First-principles data

iridium (211) substrate carrying an adsorbed layer of atomic carbon, 1.09 nm² cell by RPBE//rev-vdW-DF2 (remark: the surface itself rearranges; lies above a mixture of thinner and denser layers in rev-vdW-DF2) → E_f per adsorbate at 9.1 nm⁻² (average, referenced to CH4(g) and H2(g)) 2.13 eV
adsorbed CH3O on the (111) surface of molybdenum, 1.2 nm² cell by RPBE//rev-vdW-DF2 (remark: the surface itself rearranges) → mean formation energy per adsorbate at 11.6 per nm², referenced to CH4(g), H2O(g) and H2(g) 1.32 eV, mean formation energy per adsorbate at 13.3 per nm², referenced to CH4(g), H2O(g) and H2(g) 1.71 eV
an adlayer of dmap on Al/Ni-terminated NiAl(110), 1.64 nm² cell, dmap: 1-dimethylamino-2-propoxide by RPBE//rev-vdW-DF2 (remark: not checked against measurements; the surface itself rearranges; at best metastable in rev-vdW-DF2; a forced packing, past saturation) → average formation energy ΔE_form per adsorbed species at 4.9 adsorbates/nm², with gaseous CH4, H2O, NH3 and H2 as references 7.14 eV
Me-amd/NiSi(111) (Ni/Si-terminated), 1.54 nm² cell, Me-amd: N,N'-dimethylacetamidinate by RPBE//rev-vdW-DF2 (remark: not checked against measurements; a forced packing, past saturation) → mean formation energy per adsorbate at 4.5 per nm², referenced to CH4(g), NH3(g) and H2(g) 6.66 eV
Pt/PtSi(011), Si-terminated, axes b < a < c, 1.58 nm² cell by optB88-vdW//rev-vdW-DF2 (remark: not checked against measurements; lies above a mixture of thinner and denser layers in rev-vdW-DF2) → average formation energy per adsorbate at a coverage of 2.5 nm⁻², relative to bulk Pt 0.20 eV
atomic Al on the Al-terminated RuAl(100) surface, 1.07 nm² cell by r²SCAN+rVV10//rev-vdW-DF2 (remark: not checked against measurements) → average formation energy per adsorbate at a coverage of 0.9 nm⁻², relative to bulk Al 1.05 eV, average formation energy per adsorbate at a coverage of 13.0 nm⁻², relative to bulk Al 0.07 eV
Cl-covered TaSi2(10-12) surface with Si termination (atomic Cl adlayer), 1.53 nm² cell by rev-vdW-DF2 (remark: not checked against measurements; the surface itself rearranges) → average formation energy per adsorbate with respect to Cl2 gas, 7.9 adsorbates/nm² -1.99 eV, average formation energy per adsorbate with respect to Cl2 gas, 11.1 adsorbates/nm² -1.77 eV
Me-amd-covered Ru(10-11), 1.59 nm² cell, Me-amd: N,N'-dimethylacetamidinate by rev-vdW-DF2 (remark: not checked against measurements; at best metastable in rev-vdW-DF2; a forced packing, past saturation) → mean formation energy per adsorbate at 5.0 per nm², referenced to CH4(g), NH3(g) and H2(g) 4.32 eV
atomic chlorine overlayer on the silicon-terminated (210) face of HfSi (unit cell with b < c < a), 1.07 nm² cell by optB88-vdW//rev-vdW-DF2 (remark: not checked against measurements; the surface itself rearranges) → average formation energy per adsorbate with respect to Cl2 gas, 9.4 adsorbates/nm² -2.08 eV
SiF adlayer on Si-terminated C54-TiSi2(111), 1.36 nm² cell by optB88-vdW//rev-vdW-DF2 (remark: not checked against measurements; the surface itself rearranges; at best metastable in rev-vdW-DF2; lies above a mixture of thinner and denser layers in rev-vdW-DF2; may be far too high, as forms that rebuild the surface were set aside) → mean formation energy per adsorbate at 4.4 per nm², referenced to HF(g), SiH4(g) and H2(g) -1.35 eV
an adlayer of Me-amd on Al/Sc-terminated Al3Sc(111), 1.16 nm² cell, Me-amd: N,N'-dimethylacetamidinate by optB88-vdW//rev-vdW-DF2 (remark: not checked against measurements) → mean formation energy per adsorbate at 0.9 per nm², referenced to CH4(g), NH3(g) and H2(g) 2.54 eV, mean formation energy per adsorbate at 1.7 per nm², referenced to CH4(g), NH3(g) and H2(g) 2.50 eV, mean formation energy per adsorbate at 2.6 per nm², referenced to CH4(g), NH3(g) and H2(g) 2.53 eV, mean formation energy per adsorbate at 3.4 per nm², referenced to CH4(g), NH3(g) and H2(g) 2.85 eV
adlayer of atomic Si on Si-terminated IrSi(011) (axes b < a < c), 1.57 nm² cell by r²SCAN+rVV10//rev-vdW-DF2 (remark: not checked against measurements; lies above a mixture of thinner and denser layers in rev-vdW-DF2) → E_f per adsorbate at 5.1 nm⁻² (average, referenced to SiH4(g) and H2(g)) -0.49 eV